DFT results

[DFT-HSE06] dangling bond on twofold Si-coordinated N with F added near the Si3N4/Si(001) interface, 0.6 Å from interface 2 on the amorphous Si3N4 side (remark: one site in one model): net spin moment (charge state 0) = 0.00 μB, length of the F atom's shortest bond, to N (charge state 0) = 1.426 Å, intrinsic atomic orbital (IAO) charge of the F atom (charge state 0) = -0.23 e
[DFT-HSE06] oxygen vacancy (V_O) close to the interface between amorphous Al2O3 and amorphous InGa3Zn2O8, mixed Ga/In coordination (2 Ga, 1 In), 4.0 Å inside a-InGa3Zn2O8 from interface 1 (remark: one site in one model): net spin moment (charge state +2) = 0.00 μB, shortest distance across the vacancy, Ga-In (charge state +2) = 3.66 Å
[DFT-HSE06] oxygen vacancy (V_O) close to the interface between amorphous HfO2 and amorphous Al2O3, 5.1 Å from interface 2 in a-Al2O3, coordinated by 3 Al (remark: one site in one model): net spin moment (charge state +2) = 0.00 μB, shortest distance across the vacancy, Al-Al (charge state +2) = 3.36 Å
[DFT-HSE06] carbon dangling bond back-bonded to three silicon atoms near the interface of SiO2 with the (11-20) face of 4H-SiC, site 0.9 Å into 4H-SiC from slab interface 2 (remark: one site in one model): net spin moment (charge state 0) = 1 μB, length of the C atom's shortest bond, to Si (charge state 0) = 1.849 Å, intrinsic atomic orbital (IAO) charge of the C atom (charge state 0) = -0.84 e, largest Hirshfeld spin of one atom, on C (charge state 0) = 0.61 μB
[DFT-HSE06] H interstitial near the amorphous Al2O3/amorphous In3GaZn2O8 interface, amorphous Al2O3 layer, 0.2 Å away from interface 2, bonded to 1 oxygen when the charge is +1 and to 1 gallium when it is -1 (remark: one site in one model; the H stays a proton, with its electrons on the stack's own atoms): net spin moment (charge state 0) = 1 μB, length of the H atom's shortest bond, to O (charge state 0) = 0.985 Å, intrinsic atomic orbital (IAO) charge of the H atom (charge state 0) = 0.33 e, largest Hirshfeld spin of one atom, on Ga (charge state 0) = 0.40 μB
[DFT-HSE06] missing O atom with F added, near the boundary of amorphous Al2O3 on amorphous InGaZnO4, 2.5 Å from interface 2 on the amorphous InGaZnO4 side (remark: one site in one model): net spin moment (charge state +1) = 0.00 μB, length of the F atom's shortest bond, to Ga (charge state +1) = 1.906 Å, intrinsic atomic orbital (IAO) charge of the F atom (charge state +1) = -0.51 e
[DFT-HSE06] S-site B in free-standing 2H-MoS2 single layer (remark: such sites, shapes and spins missed their lab check): net spin moment (charge -1) = 0.0 μB, distance from the B atom to its nearest neighbour, Mo (charge -1) = 2.10 Å, Bader charge of the B atom (charge -1) = -0.25 e
[DFT-HSE06] vacancy of Hf beside a vacancy of S in free-standing monolayer 1T-HfS2 (remark: such sites, shapes and spins missed their lab check): net spin moment (charge +2) = 0.0 μB, net spin moment (charge +1) = 1 μB, net spin moment (charge 0) = 0.0 μB, net spin moment (charge -1) = 1 μB, net spin moment (charge -2) = 0.0 μB
[DFT-HSE06] Si dangling bond (backed by two Si and one O) with added OH near the interface of HfO2 on Si(001), interface 1 (HfO2 on the upper Si(001) face), 0.5 Å into the Si (remark: one site in one model): net spin moment (charge state 0) = 0.00 μB
[DFT-HSE06] V_Si near the interface of Si0.75Ge0.25 grown pseudomorphically on Si(001), Si side of interface 1, 4.8 Å in, site bound to 4 Si (remark: one site in one model): net spin moment (charge state -1) = 1 μB, shortest distance across the vacancy, Si-Si (charge state -1) = 2.75 Å, largest Hirshfeld spin of one atom, on Si (charge state -1) = 0.25 μB
[DFT-HSE06] interstitial H defect in the near-interface region of model 3 of the SiO2/Si(001) stack, Δz = 8.3 Å into Si from interface 1, 2 Si bonded in the +1 state, 1 Si in the -1 state (remark: one site in one model): net spin moment (charge state 0) = 1 μB, length of the H atom's shortest bond, to Si (charge state 0) = 1.61 Å, intrinsic atomic orbital (IAO) charge of the H atom (charge state 0) = -0.11 e, largest Hirshfeld spin of one atom, on Si (charge state 0) = 0.19 μB
[DFT-HSE06] Ge DB (three Ge back bonds) with the DB atom replaced by P near the Al2O3/Ge(001) interface, 0.5 Å deep in Ge, interface 2, bottom Ge(001)/Al2O3 interface (remark: one site in one model): net spin moment (charge state 0) = 0.00 μB, length of the P atom's shortest bond, to Ge (charge state 0) = 2.361 Å, intrinsic atomic orbital (IAO) charge of the P atom (charge state 0) = -0.06 e
[DFT-HSE06] an adatom of Na on free-standing monolayer 2H-WS2 (remark: a carrier spreads over the cell; such sites, shapes and spins missed their lab check): net spin moment (charge 0) = 1 μB, distance from the Na atom to its nearest neighbour, S (charge 0) = 2.77 Å, height of the Na atom above the sheet's outer atomic plane (charge 0) = 2.05 Å, Bader charge of the Na atom (charge 0) = 0.90 e
[DFT-HSE06] H interstitial near the amorphous HfO2/amorphous InGa3Zn2O8 interface, 0.2 Å from interface 1 in a-InGa3Zn2O8, bonded to 1 O for q = +1 and to 1 Hf + 1 Zn for q = -1 (remark: one site in one model): net spin moment (charge state -1) = 0.00 μB, length of the H atom's shortest bond, to Zn (charge state -1) = 1.575 Å, intrinsic atomic orbital (IAO) charge of the H atom (charge state -1) = -0.43 e
[DFT-HSE06] an O vacancy with 2 N in place of 2 O beside it near the interface of amorphous HfO2 on amorphous In2O3, 0.6 Å into the amorphous In2O3 from interface 1 (remark: one site in one model): net spin moment (charge state +2) = 0.00 μB
[DFT-HSE06] an O vacancy with added H near the interface of orthorhombic Hf0.5Zr0.5O2(100) on amorphous SiO2, 0.3 Å into the orthorhombic Hf0.5Zr0.5O2 from interface 1 (remark: one site in one model): net spin moment (charge state +1) = 0.00 μB, length of the H atom's shortest bond, to Hf (charge state +1) = 1.983 Å, intrinsic atomic orbital (IAO) charge of the H atom (charge state +1) = -0.33 e
[DFT-HSE06] oxygen vacancy (V_O) in the vicinity of the Si4O5N2/Si(001) interface, 2.7 Å from interface 2 in a-Si4O5N2, coordinated by 2 Si (remark: one site in one model): net spin moment (charge state 0) = 0.00 μB, shortest distance across the vacancy, Si-Si (charge state 0) = 2.55 Å
[DFT-HSE06] oxygen vacancy (V_O) close to the interface between amorphous HfO2 and amorphous In3GaZn2O8, 2.1 Å from interface 2 in a-HfO2, coordinated by 4 Hf (remark: one site in one model): net spin moment (charge state +2) = 0.00 μB, shortest distance across the vacancy, Hf-Hf (charge state +2) = 3.55 Å
[DFT-HSE06] oxygen vacancy (V_O) in the vicinity of the GeO2/Ge(001) interface, 2.5 Å from interface 2 in a-GeO2, coordinated by 2 Ge (remark: one site in one model): net spin moment (charge state -1) = 1 μB, shortest distance across the vacancy, Ge-Ge (charge state -1) = 2.95 Å, largest Hirshfeld spin of one atom, on Ge (charge state -1) = 0.31 μB
[DFT-HSE06] an O vacancy near the interface of SiO2 on Si3N4, 2.7 Å into the amorphous SiO2 from interface 1, at a site bonded to 2 Si (remark: one site in one model): net spin moment (charge state -2) = 0.00 μB, shortest distance across the vacancy, Si-Si (charge state -2) = 3.72 Å
[DFT-HSE06] silicon dangling bond back-bonded to three carbon atoms near the interface of Al2O3 with the (0001) face of 4H-SiC, depth 0.9 Å in the 4H-SiC, Al2O3 on Si-face (0001), interface 1 (remark: one site in one model): net spin moment (charge state +1) = 0.00 μB, length of the Si atom's shortest bond, to C (charge state +1) = 1.793 Å, intrinsic atomic orbital (IAO) charge of the Si atom (charge state +1) = 1.22 e
[DFT-HSE06] V_O + 2 H near the a-HfO2/a-InGaZnO4 interface, 0.0 Å from interface 1 on the amorphous HfO2 side (remark: one site in one model; the passivant doesn't stay bonded at the defect; the defect moves or rebonds away from this site): net spin moment (charge state +3) = 1 μB, largest Hirshfeld spin of one atom, on In (charge state +3) = 0.41 μB
[DFT-HSE06] Te-site Ga in free-standing 2H-MoTe2 single layer (remark: the spin is unsure; such sites, shapes and spins missed their lab check): net spin moment (charge +1) = 0.0 μB
[DFT-HSE06] Ge dangling-bond defect (three Si nearest neighbors) near the interface of SiO2 with (001)-oriented relaxed Si0.75Ge0.25, 0.6 Å from interface 2 on the Si0.75Ge0.25 side (remark: one site in one model): net spin moment (charge state +1) = 0.00 μB, length of the Ge atom's shortest bond, to Si (charge state +1) = 2.366 Å, intrinsic atomic orbital (IAO) charge of the Ge atom (charge state +1) = 0.16 e